DFT results

Ni2GeO4 (Fd-3m) was studied in r²SCAN+U, where its average linear thermal expansion coefficient at room temperature from r2SCAN+U in the full quasi-harmonic approximation equals 6.1 10⁻⁶/K and its r²SCAN+U fraction of the positive part of CTE(300 K) compensated by modes with γi < 0 equals 0.00 %.